Computed values

Q: What does PET-MAD-S 1.6 (machine-learned potential) give for In2Al2AsBi3 (space group R3m, No. 160)?
A: The E_f is -0.11 eV/atom.

Task: estimate the r²SCAN result for Ni2PdO4 (space group Cmmm, No. 65).
Answer: calculated band gap 1.55 eV

Q: What does MACE-MPA-0 (machine-learned potential) give for Mg2HgSeTe2 (space group Cm, No. 8) (remark: without LO-TO splitting)?
A: The highest optical phonon frequency at Γ is 255 cm⁻¹.

Q: What does r2SCAN+rVV10 give for InS (space group Pnnm, No. 58) (-0.5% (100) biaxial strain)?
A: The elastic strain energy is 0.233 meV/atom and the mean in-plane normal stress in the tension-positive convention is -0.316 GPa.

Task: estimate the GGA-PBEsol result for RbBrF2 (space group P63/mmc, No. 194) (+1% (0001) biaxial strain).
Answer: volume per atom 27.1 Å3/atom

Q: What does vdW-DF2 give for AgInS2 (space group R-3m, No. 166) (remark: doubtful: so small a gap may close between the k-points)?
A: The calculated band gap is 0.03 eV.
Experiment gives AgInS2 (chalcopyrite, I-42d) a band gap of 1.88 eV (300 K, direct).

Task: estimate the GGA-PBEsol result for W4V2CN (space group P-3m1, No. 164).
Answer: E_f 0.08 eV/atom

Task: estimate the revTPSS result for CaScB4 (space group P6/mmm).
Answer: E_f -0.53 eV/atom

Q: What does PET-OMat-S (machine-learned potential) give for WPt3In2 (space group P4/mmm, No. 123)?
A: The volume per atom is 17.3 Å3/atom.

Q: What does r2SCAN+D3(BJ)-ATM give for YLuV2O8 (space group I-4, No. 82)?
A: The frequency of the lowest Γ-point optical mode (negative values denote imaginary frequencies) is 130.1 cm⁻¹, the average ε_∞ is 4.733, the polarization-averaged long-wavelength refractive index is 2.175 and the refractive index difference n_e − n_o is -0.103.

Task: estimate the GGA-PBEsol result for SrGaAlS4 (space group P4/nbm).
Answer: hole conductivity effective mass (directional harmonic mean) 0.877 mₑ, Voigt–Reuss–Hill shear modulus 23.84 GPa, aggregate Young's modulus Y (VRH) 59.40 GPa, single-crystal elastic constant C11 62.20 GPa, single-crystal elastic constant C12 21.87 GPa and single-crystal elastic constant C13 18.97 GPa

Task: estimate the r2SCAN+D4 result for Sr3Ca5As4 (space group C2, No. 5).
Answer: mixing energy relative to Sr2As and Ca2As in the I4/mmm structure 45.19 meV/atom

Q: What does PET-MAD-S 1.6 (machine-learned potential) give for MgZn4Te5 (space group I-4m2, No. 119)?
A: The frequency of the lowest Γ-point optical mode (negative values denote imaginary frequencies) is 39.05 cm⁻¹.

Task: estimate the GGA-PBEsol result for spinel Ni2GeO4 (biaxially strained by +2% in the (001) plane, cell otherwise fixed).
Answer: magnetization M 0.57 μB per atom

Q: What does GGA-PBEsol give for Ta2Pb (space group I4/mmm, No. 139)?
A: The frequency of the lowest Γ-point optical mode (negative values denote imaginary frequencies) is 119.5 cm⁻¹.

Q: What does PET-OMat-S (machine-learned potential) give for CsTlBa2Br6 (space group R3, No. 146)?
A: The Voigt–Reuss–Hill shear modulus is 4.63 GPa, the aggregate Young's modulus Y (VRH) is 12.51 GPa, the single-crystal elastic constant C11 is 21.07 GPa, the single-crystal elastic constant C12 is 12.48 GPa, the single-crystal elastic constant C13 is 11.34 GPa and the single-crystal elastic constant C33 is 15.69 GPa.

Q: What does HSE give for Ga2PSb (space group Cm, No. 8)?
A: The calculated band gap is 1.04 eV.

Q: What does r²SCAN give for Pd2Ni2GeSi (space group P4mm, No. 99)?
A: The crystal density is 9.151 g/cc, the average nearest-neighbor distance ⟨d_NN⟩ is 2.342 Å, the lattice parameter along the a axis is 3.568 Å, the c-axis length is 6.142 Å and the average distance from the Pd site to its 13 nearest neighbors is 2.807 Å.

Task: estimate the EAM (force field) result for TiW2Co (space group Imm2, No. 44).
Answer: Voigt–Reuss–Hill shear modulus 85.81 GPa, aggregate Young's modulus Y (VRH) 227.1 GPa, isotropic Poisson ratio (VRH) 0.323, polycrystalline longitudinal elastic wave velocity v_l 5.077 km s⁻¹, S-wave velocity of the polycrystalline material 2.594 km s⁻¹ and Debye temperature Θ_D from the average sound velocity 347.4 K

Task: estimate the PET-OMAD-S (machine-learned potential) result for MgIn2Se4 (space group P-42m, No. 111).
Answer: Voigt–Reuss–Hill shear modulus 15.87 GPa, aggregate Young's modulus Y (VRH) 40.85 GPa, single-crystal elastic constant C11 47.52 GPa, single-crystal elastic constant C12 30.91 GPa, single-crystal elastic constant C13 23.56 GPa and single-crystal elastic constant C33 39.68 GPa

Q: What does DFT-LDA give for ZrSn2Se4Te2 (space group P3m1, No. 156)?
A: The volume per atom is 26.2 Å3/atom.

Task: estimate the r²SCAN result for La6BiS12 (space group R-3, No. 148) (remark: doubtful).
Answer: density of electronic states g(E) within roughly 0.4 eV on either side of the Fermi level 0.318 states/eV per atom

Task: estimate the TPSSh result for KInTe2 (space group I-4m2, No. 119).
Answer: calculated band gap 1.24 eV

Task: estimate the SCAN+rVV10 result for Li3PSe4 (space group P-43m, No. 215).
Answer: E_f -0.86 eV/atom

Task: estimate the r²SCAN result for Zr3PdPt2Zn3In3 (space group Imm2, No. 44) (under 20 GPa) (remark: without LO-TO splitting).
Answer: highest optical phonon frequency at Γ 251 cm⁻¹

Q: What does GGA-PBEsol give for Be2Zn3SSe4 (space group R3m) (at 2 GPa)?
A: The calculated min. direct gap is 1.974 eV.

Task: estimate the r²SCAN result for Ba2SrMn2O8 (space group R-3m, No. 166) (+0.75% (0001) biaxial strain).
Answer: frequency of the lowest Γ-point optical mode (negative values denote imaginary frequencies) -54.62 cm⁻¹

Q: What does HSE give for Sr3CaBr8 (space group I4/mmm, No. 139)?
A: The crystal density is 3.942 g/cc, the average nearest-neighbor distance ⟨d_NN⟩ is 3.149 Å, the lattice parameter along the a axis is 7.350 Å, the c-axis length is 14.70 Å and the average distance from the Br site to its 10 nearest neighbors is 3.478 Å.

Q: What does WC give for Cs2Sn2Cl5I (space group Amm2, No. 38) (-1% (001) biaxial strain)?
A: The calculated band gap is 1.26 eV.

Q: What does GGA-PBEsol give for Ag2CuAsTe4 (space group I-4, No. 82)?
A: The volume per atom is 28.8 Å3/atom.

Q: What does r²SCAN give for Sc4In2O (space group I4/mmm)?
A: The E_f is -1.28 eV/atom.

Q: What does HSE give for HfGeS2 (space group R-3m) (on the lattice of HfSnS2)?
A: The density of electronic states g(E) within roughly 0.2 eV on either side of the Fermi level is 0.390 states/eV per atom and the mean Fermi speed is 7.334 10⁵ m/s.